DD-RSH-CAM + a hydrogenic model with r2SCAN's band mass gives an interstitial Au atom (Au$_{\mathrm{i}}$) in trigonal Te (remark: an unsure finite-size correction; a lower state may be missing; spin-orbit coupling matters here, and is left out; less sure for a partly filled d or f shell; this method missed its lab check) a transition level ε(1+/0) measured from the VBM of 0.41 eV and a transition level ε(1+/0) measured down from the CBM of 0.00 eV.

G₀W₀@r2SCAN + r2SCAN+rVV10 relaxation energies gives an interstitial Ta atom (Ta$_{\mathrm{i}}$) in BiSbTe$_3$ in P2/m, monoclinic (alloy with an ordered atomic arrangement) (remark: an unsure finite-size correction; a lower state may be missing; spin-orbit coupling matters here, and is left out; less sure for a partly filled d or f shell; a charge may not be stable; not converged with the cell's size; not checked against measurements) a transition level ε(5+/3+) measured from the VBM of 0.14 eV and a transition level ε(3+/2+) measured from the VBM of 0.38 eV.

DD-r2SCAN gives N on O's site next to a vacancy of O in monoclinic HfO2 in P21/c (on the O site with 3 Hf neighbours at a mean 2.08 Å and the O site with 3 Hf neighbours at a mean 2.08 Å, net spin 0 μB at charge +3 and 1 μB at charge +2, in a metastable form at charge +3) (remark: one charge is never the lowest (negative U)) a transition level ε(3+/2+) measured from the VBM of 1.50 eV and a transition level ε(3+/2+) measured down from the CBM of 5.08 eV.

r2SCAN with HSE06 band edges predicts that P replacing Zn (PZn) in MgZnO$_2$ in Pmc2$_1$, orthorhombic (alloy with an ordered atomic arrangement) (remark: an unsure finite-size correction; the host's gap may be too narrow) has a transition level ε(3+/1+) measured from the VBM of 3.14 eV and a transition level ε(3+/1+) measured down from the CBM of 0.72 eV.

DD-RSH-CAM predicts that F on Se's site in MgZn3Se4 in P-43m (an ordered alloy) (remark: this method missed its lab check) has a transition level ε(1+/1-) measured from the VBM of 2.68 eV and a transition level ε(1+/1-) measured down from the CBM of 0.69 eV.

G₀W₀@r2SCAN + r2SCAN relaxation energies predicts that interstitial Pt in rhombohedral BaTiO3 in R3m (remark: a lower state may be missing; spin-orbit coupling matters here, and is left out; less sure for a partly filled d or f shell; the host's gap is unsure; not converged with the cell's size; not checked against measurements) has a transition level ε(3+/2+) measured from the VBM of 0.70 eV.

HISS gives Pt on a lattice site (PtC) in C in Fd-3m, cubic (overall spin moment 1 μB when the defect charge is +1, 0 μB when it is 0) (remark: the spin is unsure; this method missed its lab check) a transition level ε(1+/0) measured from the VBM of 2.73 eV and a transition level ε(1+/0) measured down from the CBM of 3.29 eV.

HSE06 hybrid DFT gives Bi on Se's site in Ge4Se3S in P-1 (an ordered alloy, on the 2i site with 3 Ge neighbours at a mean 2.57 Å) (remark: spin-orbit coupling matters here, and is left out; may be too deep; a charge may not be stable; a less sure level; not checked against measurements) a transition level ε(1+/0) measured from the VBM of 0.27 eV and a transition level ε(1+/0) measured down from the CBM of 1.20 eV.

HSE06 hybrid DFT predicts that Br on Se's site in Ge4SeS3 in P-1 (an ordered alloy) (remark: this method missed its lab check) has a transition level ε(1+/1-) measured from the VBM of 1.48 eV and a transition level ε(1+/1-) measured down from the CBM of 0.15 eV.

r2SCAN with HSE06 band edges gives Ir on B's site in cubic BAs in F-43m (remark: spin-orbit coupling matters here, and is left out; less sure for a partly filled d or f shell; a charge may not be stable) a transition level ε(2+/1+) measured from the VBM of 0.15 eV and a transition level ε(2+/1+) measured down from the CBM of 1.68 eV.

HSE06 hybrid DFT predicts that N replacing O next to Sc replacing Zr (NO–ScZr) in monoclinic ZrO$_2$ (lowest-energy configuration for each charge state) (remark: the pair may not be bound; its two charges lie on unlike sites or axes; not checked against measurements) has a transition level ε(1+/2-) measured from the VBM of 2.18 eV, a pressure coefficient of the (+1/-2) charge transition level with respect to the valence band edge of 3 meV/GPa and a pressure dependence of the (+1/-2) level depth below E$_C$, d(E$_C$ − E$_T$)/dP of -6 meV/GPa.

r2SCAN+rVV10 with HSE06 band edges + a hydrogenic model with r2SCAN's band mass predicts that S replacing As (SAs) in Al$_4$Sb$_3$As in P-43m, cubic (alloy with an ordered atomic arrangement) (remark: spin-orbit coupling matters here, and is left out; this method missed its lab check) has a transition level ε(1+/0) measured from the VBM of 1.40 eV and a transition level ε(1+/0) measured down from the CBM of 0.02 eV.

r2SCAN meta-GGA gives Fe replacing Y (FeY) in cubic Y$_2$O$_3$ in Ia-3, cubic (lowest-energy configuration for each charge state) (remark: not checked against measurements) a transition level ε(0/1-) measured from the VBM of 2.94 eV, a pressure coefficient of the (0/-1) charge transition level with respect to the valence band edge of 42 meV/GPa and a pressure dependence of the (0/-1) level depth below E$_C$, d(E$_C$ − E$_T$)/dP of -14 meV/GPa.

r2SCAN with HSE06 band edges gives Pd on Si's site in Si2CN4 in Aea2 (remark: less sure for a partly filled d or f shell; an unsure finite-size correction; the carriers may be the host's own; a charge may not be stable; the host's gap may be too narrow) a transition level ε(2-/3-) measured from the VBM of 4.70 eV and a transition level ε(2-/3-) measured down from the CBM of 1.08 eV.

r2SCAN+rVV10 with HSE06 band edges gives an interstitial B atom (B$_{\mathrm{i}}$) in CdTe (remark: a lower state may be missing; spin-orbit coupling matters here, and is left out; a charge may not be stable) a transition level ε(1+/0) measured from the VBM of 1.52 eV, a transition level ε(1+/0) measured down from the CBM of 0.05 eV, a transition level ε(0/1-) measured from the VBM of 1.54 eV and a transition level ε(0/1-) measured down from the CBM of 0.03 eV.

DD-r2SCAN predicts that Al replacing Si next to an interstitial F atom (Al$_{\mathrm{Si}}$–F$_{\mathrm{i}}$) in 4H-SiC (Si(h) site, total magnetization 0 μ_B (q = 0) and 1 μ_B (q = -1), metastable structure at q = 0) (remark: one charge is never the lowest (negative U)) has a transition level ε(0/1-) measured from the VBM of 1.92 eV and a transition level ε(0/1-) measured down from the CBM of 1.59 eV.

HSE06 hybrid DFT predicts that an interstitial Au atom (Au$_{\mathrm{i}}$) in Zn$_2$SnO$_4$ in P4$_1$22, tetragonal (remark: a lower state may be missing; the guest may have taken a host atom's site; spin-orbit coupling matters here, and is left out; less sure for a partly filled d or f shell; a charge may not be stable; an unsure finite-size correction; the carriers may be the host's own; the host's gap may be too narrow; this method missed its lab check) has a transition level ε(5+/4+) measured from the VBM of 0.26 eV and a transition level ε(5+/4+) measured down from the CBM of 3.05 eV.

HSE06 hybrid DFT predicts that Ag replacing Zn next to a missing O atom (AgZn–VO) in ZnO (overall spin moment 1 μB when the defect charge is 0, 0 μB when it is -1) (remark: one charge is never the lowest (negative U)) has a transition level ε(0/1-) measured from the VBM of 1.63 eV and a transition level ε(0/1-) measured down from the CBM of 0.91 eV.

HSE06 hybrid DFT gives Zr replacing Ca (ZrCa) in CaF$_2$ in Fm-3m, cubic (remark: less sure for a partly filled d or f shell; the host's gap may be too narrow) a transition level ε(0/2-) measured from the VBM of 9.06 eV and a transition level ε(0/2-) measured down from the CBM of 0.38 eV.

DD-r2SCAN gives Au on a lattice site next to an interstitial Fe atom (Au$_{\mathrm{Si}}$–Fe$_{\mathrm{i}}$) in Si (lowest-energy configuration for each charge state) (remark: the spin is unsure) a transition level ε(1+/0) measured from the VBM of 0.41 eV, a pressure coefficient of the (+1/0) charge transition level with respect to the valence band edge of 0 meV/GPa and a pressure dependence of the (+1/0) level depth below E$_C$, d(E$_C$ − E$_T$)/dP of -17 meV/GPa.

G₀W₀@r2SCAN + r2SCAN relaxation energies predicts that Bi replacing Se (BiSe) in MgZn$_7$Se$_8$ in F-43m, cubic (ordered alloy, 16e Wyckoff site, 4-fold Zn coordination, average bond length 2.47 Å) (remark: spin-orbit coupling matters here, and is left out; the host's gap may be too narrow; not converged with the cell's size; not checked against measurements) has a transition level ε(0/1-) measured from the VBM of 1.49 eV.

DD-RSH-CAM gives Rh on Al's site in GaAlSb2 in P-4m2 (an ordered alloy) (remark: spin-orbit coupling matters here, and is left out; less sure for a partly filled d or f shell; a charge may not be stable) a transition level ε(1-/2-) measured from the VBM of 1.00 eV and a transition level ε(1-/2-) measured down from the CBM of 0.16 eV.

r2SCAN+rVV10 predicts that free-standing h-BN monolayer with an Ge adatom (remark: such values missed their lab check) has a transition level ε(2+/1+) measured from the VBM of -1.82 eV, a (+2/+1) transition level referenced to vacuum of -7.86 eV, a transition level ε(1+/0) measured from the VBM of 0.67 eV, a (+1/0) transition level referenced to vacuum of -5.37 eV, a transition level ε(0/1-) measured from the VBM of 4.40 eV and a (0/-1) transition level referenced to vacuum of -1.64 eV.

r2SCAN with HSE06 band edges gives Mn replacing Al (MnAl) in CuAu-I GaAlAs$_2$ (alloy with an ordered atomic arrangement) (remark: less sure for a partly filled d or f shell; a charge may not be stable; this method missed its lab check) a transition level ε(1+/0) measured from the VBM of 0.15 eV, a transition level ε(1+/0) measured down from the CBM of 1.69 eV, a transition level ε(0/1-) measured from the VBM of 0.33 eV and a transition level ε(0/1-) measured down from the CBM of 1.52 eV.